* bare monoclinic-phase ZrO2 (-111) substrate, C atom (bonded to 3 H and C; one of 6 alike) of intact adsorbed SiH2(NHtBu)2, adsorption density 0.75 nm⁻²: PBEsol ΔSCF on r2SCAN+rVV10 geometries (remark: its lab check passed, but had no case like this) C 1s binding energy (referenced to the vacuum level of the adsorbate-free surface, calibrated to one measured line) 289.82 eV
* near-interface Zn_Hf in an a-HfO2/a-InGa3Zn2O8 stack, 0.1 Å deep in the a-InGa3Zn2O8 layer measured from interface 1, bonded to 6 O: r2SCAN (remark: one site in one model; a metastable level in HSE06; the glass itself may hold the carrier; includes a wider rearrangement of the stack; not converged with the cell's size; its depth differs with its charge; the same calculation in HSE06 missed its lab check) Et − Ev (-1/-2), a-InGa3Zn2O8 0.89 eV
* Nb7B4C4 (space group Immm), r2SCAN-relaxed structure, a < b < c: HSE06 + Boltzmann transport with a constant mean free path (remark: the same calculation in r2SCAN missed its lab check; so anisotropic that a polycrystal's value can lie far from the mean) Hall carrier concentration nH at 295 K (from the magnitude of the mean RH) 1.16 ×10²² cm⁻³, carrier Hall mobility normalised to a mean free path of 1 nm at 295 K 2.67 cm² V⁻¹ s⁻¹
* short-circuited capacitor of tetragonal P4mm PbZr0.5Ti0.5O3(001) with TiN(001) electrodes, 16 cation planes thick, ending in (Zr,Ti)O2 below and PbO above, ordered alloy, rock-salt TiN strained to fit the film, abrupt single-domain model, polarized toward the top interface, at the interface that the polarization points toward: r2SCAN+rVV10 (remark: not checked against measurements; the electrode is strained by up to 5.5%) areal density of Pb(film)–Ti(electrode) contacts 6.3 per nm², smallest interatomic separation between film-side Pb and electrode-side Ti 2.96 Å, average Pb(film)–Ti(electrode) contact distance 2.96 Å
* the reaction Si2H6* → 2 SiH3* on Ni-terminated δ-Ni2Si(100) (axes b < a < c) precovered with 5.7 CO per nm², 1.05 nm² cell: harmonic transition-state theory on r2SCAN+rVV10//rev-vdW-DF2 (remark: the same calculation in rev-vdW-DF2 missed its lab check on clean surfaces' barriers; an adsorbate has partly split; it may split as it lands; the layer rearranges into a higher form than its reference, and a lower one may exist) log10(k1/s⁻¹), forward step, T = 200 °C 10.0, log10(k1/s⁻¹), forward step, T = 300 °C 10.5, log10(k1/s⁻¹), forward step, T = 400 °C 10.8
* splitting of CCHCHC* into CHCHC* + C* on Si-terminated MoSi2(10-11) (hexagonal phase): r2SCAN+rVV10//rev-vdW-DF2 (remark: the same calculation in rev-vdW-DF2 missed its lab check) forward barrier Ea,fwd, referenced to the adsorbed reactant 1.35 eV
* (111)-oriented polar orthorhombic Hf0.5Zr0.5O2 (space group Pca2_1) between short-circuited (0001)-oriented ruthenium electrodes, 6 cation planes thick, ordered alloy, hcp Ru strained to fit the film, abrupt single-domain model, polarization counted from cubic fluorite, with Al in place of the metal of the electrode's first plane at its top interface: r2SCAN+rVV10 (remark: not checked against measurements; such voltages were far off in lab checks, mostly with the wrong sign) built-in bias from the top-minus-bottom electron barrier difference at zero electric displacement -0.52 V
* tetragonal TiSrO3 (space group I4/mcm), Tc on the Ti site (Tc(Ti)), charge +1, spin 1, about C1 symmetry, nucleus: Ti with 6 O at 1.89 to 2.01 Å, 3.91 Å from the atom with the most spin: PBEsol on HSE06 geometries (remark: hardly checked against measurements for such a metal; some of the distortion may be the host's own) A_iso(⁴⁷Ti) 1.43 MHz, ⁴⁷Ti anisotropic hyperfine coupling b (A∥ = a + 2b) -0.17 MHz
* reaction Ru(Me-amd)2* + H* → Ru(Me-amd)* + HMe-amd* on Al/Ru-terminated RuAl(110), HMe-amd: N,N'-dimethylacetamidine, Me-amd: N,N'-dimethylacetamidinate: r2SCAN+rVV10//rev-vdW-DF2 (remark: this method puts whole depositions too far uphill; the slab's lower magnetic state isn't used) energy of reaction with all species adsorbed separately 1.01 eV
* gas-phase reaction Ga(CH3)I2 + HI → GaI3 + CH4: transition-state theory with Eckart tunneling on CCSD(T)//ωB97X-D3(BJ) (remark: the same calculation in ωB97M-V missed its lab check on rates; its basis overbinds saddles with such heavy atoms, so the barrier is probably too low) log10 of the high-pressure-limit rate constant (cm³ molecule⁻¹ s⁻¹) at 100 °C -21.1, log10 of the high-pressure-limit rate constant (cm³ molecule⁻¹ s⁻¹) at 200 °C -19.7, log10 of the high-pressure-limit rate constant (cm³ molecule⁻¹ s⁻¹) at 300 °C -18.7, log10 of the high-pressure-limit rate constant (cm³ molecule⁻¹ s⁻¹) at 400 °C -17.9
* monoclinic HfO2 (space group P21/c), interstitial W, charge 0: r2SCAN (remark: the ground state's spin is unsure) Bader effective charge of an individual Hf atom at a distance of 3.0 Å from the defect center 2.53 e, Bader effective charge of an individual O atom at a distance of 3.0 Å from the defect center -1.35 e, Bader effective charge of an individual Hf atom at a distance of 3.2 Å from the defect center 2.63 e, Bader effective charge of an individual Hf atom at a distance of 3.3 Å from the defect center 2.65 e, Bader effective charge of an individual O atom at a distance of 3.3 Å from the defect center -1.35 e
* dissociation of Al(CH3)2Cl* into Al(CH3)2* and Cl* on the Al-terminated Al3Ta(110) surface precovered with 17.2 Al atoms/nm², 1.4 nm² of surface per periodic cell: optB88-vdW//rev-vdW-DF2 (remark: the same calculation in rev-vdW-DF2 missed its lab check on clean surfaces' barriers; the clean surface was searched harder than the layer; the clean surface's value is doubtful) ΔΔE_TS (covered − clean, each vs. gas phase) 0.10 eV
* wz-AlN:Ca,Hf with 16.7% Ca and 16.7% Hf as percentages of all cation sites, (0001) layer under equibiaxial strain of 0%, one Al32Ca8Hf8N48 special quasi-random cell, domain-wall-free polarity inversion through the h-BN-like layered structure: r2SCAN+rVV10 (remark: not checked against measurements) ferroelectric switching barrier 312.3 meV per formula unit, energy of the switched state relative to the initial state, with the dopant sites unchanged -15.8 meV per formula unit, switched charge density along c divided by two (Ps) 112.2 μC/cm²
* K/Nb co-doped perovskite BaTiO3 (4 K_Ba + 4 Nb_Ti per 8 f.u.), monoclinic Cc, single special quasirandom structure at zero stress, pseudocubic axes a ≤ b ≤ c: r2SCAN+rVV10 (remark: not checked against measurements; includes local shifts around the defects) mean Ti polar displacement ⟨ua⟩ 0.015 Å, mean Ti polar displacement along the b axis 0.086 Å, mean Ti polar displacement along the c axis 0.086 Å
* third stable intermediate on the aqueous HF2⁻ pathway for Zr-O bond breaking in Zr(OH)3-OZr(OH)3 as a cluster model of ZrO2, 2 further explicit waters, etchant at 1 mol/L, a path on which the metal first binds the new group; at this point: with the bond whole and a new group other than water on the metal: B3LYP-D4/C-PCM Zr–O(leaving group) distance 2.220 Å
* Mo (space group Im-3m), substitutional Cl atom (Cl(Mo)), supercell size: 108 sites: r2SCAN intermediate eigenvalue of the elastic dipole tensor 1.8 eV, max. elastic dipole eigenvalue P_max 1.8 eV
* amorphous In-Zn oxide (In:Zn = 5:1), O atom (bonded to 3 In and 1 Zn; 3.05 Å from the defect) at an O vacancy (charge 0; the missing O was bonded to 3 In; nearest metals In at 1.6 Å, In at 1.9 Å, In at 2.1 Å, In at 3.6 Å and In at 3.6 Å): LAK on r2SCAN geometries (remark: such values missed their lab check; a learned potential made the glass) ¹⁷O QCC (C_Q) 1.87 MHz
* pristine ruthenium (0001) substrate, C atom (bonded to H and 2 C; one of 2 alike) of intact adsorbed PhSH, adsorption density 0.99 nm⁻²: r2SCAN ΔSCF on r2SCAN+rVV10 geometries (remark: not checked against measurements; at best metastable, as a reacted form is lower) core-level C 1s binding-energy shift (relative to C bonded to H and 2 C in gaseous PhSH, a mean over 2 such atoms, after adding the adsorbate-free surface's work function) -0.58 eV, initial-state part of the C 1s shift (relative to C bonded to H and 2 C in gaseous PhSH, a mean over 2 such atoms, after adding the adsorbate-free surface's work function) 2.27 eV, final-state (screening) part of the C 1s shift (relative to C bonded to H and 2 C in gaseous PhSH, a mean over 2 such atoms, after adding the adsorbate-free surface's work function) -2.85 eV
* hydroxylated α-Al2O3(0001) surface with 15.3 bridging OH groups per nm², N atom (bonded to 2 C and In; accepting an H bond from O; one of 3 alike) of intact adsorbed In(NMe2)3, adsorption density 0.73 nm⁻²: HSE06 ΔSCF on r2SCAN+rVV10 geometries (remark: its lab check passed, but had no case like this) N 1s binding energy (referenced to the vacuum level of the adsorbate-free surface, calibrated to one measured line) 402.34 eV
* SiH2I2 adsorbed on Cl-precovered (9.1 nm⁻²) Si-terminated NbSi2(10-12), 1.53 nm² of surface per periodic cell: rev-vdW-DF2 (remark: the surface itself rearranges; the layer rearranges into a lower form than its reference; it may split as it lands; the layer has a lower arrangement that the search missed; the search may have missed a lower arrangement of the layer; may include a further rebuilding of the surface) net QTAIM charge on the adsorbate 0.03 e, adsorption-induced work function change 0.08 eV, highest-frequency harmonic mode of the adsorbate 2208 cm^-1
* H2O2 + Ga(OH)2(NHGaF2(H2O))(H2O) → GaF2(OOH)(H2O) + Ga(OH)2(NH2)(H2O) in aqueous solution, 1 M undissociated species in pure water, implicit solvent only: r2SCAN-D4/SMD//B3LYP-D4 (remark: checked against only a few measurements) Gibbs free energy change for the reaction at 25 °C 12.7 kJ/mol
* amorphous In-Zn oxide (In:Zn = 1:3), Zn atom (bonded to 4 O; 3.22 Å from the defect) at an O vacancy (charge +2; the missing O was bonded to 2 In and 2 Zn; nearest metals Zn at 2.1 Å, Zn at 2.5 Å, In at 2.5 Å, Zn at 2.9 Å and In at 2.9 Å): r2SCAN (remark: such values missed their lab check; a learned potential made the glass; includes a lasting rearrangement of the glass) ⁶⁷Zn C_Q -15.6 MHz, asymmetry parameter η of the electric field gradient tensor 0.75
* bare (010)-oriented β-Ga2O3 surface, surface Ga atom (bonded to H and 3 O; level with the adsorbate-free surface's top heavy atom) beside reacted SiH(NMe2)3 (split into C4H12N2Si (on Ga and O), H (on Ga) and C2H6N (on Ga)), adsorption density 0.73 nm⁻²: PBEsol ΔSCF on r2SCAN+rVV10 geometries (remark: its lab check passed, but had no case like this; the surface is metastable, as it has a lower form; other products may be lower) ΔBE(Ga 2p3/2) vs. the substrate peak -0.84 eV
* diamond cubic Si (space group Fd-3m), Ga on Si's site next to interstitial Mn, charge 0, spin 2, about Cs symmetry, nucleus: Mn with 9 Si at 2.45 to 2.80 Å and 1 Ga at 2.49 Å, part of the defect and with the most spin: r2SCAN on HSE06 geometries (remark: transition-metal guests' couplings missed their lab check; the orbital term is left out, and may be large) A_iso(⁵⁵Mn) -59.6 MHz, ⁵⁵Mn dipolar HFC constant (A∥ − A_iso)/2 -9.54 MHz